First-principles data

- tetragonal Nb$_4$MoIr$_5$ (No. 123): r²SCAN N(E$_F$) with SOC 0.78 per eV per atom
- hexagonal Mg$_6$AuBi$_2$ (No. 189): r²SCAN N(E$_F$) with SOC 0.16 per eV per atom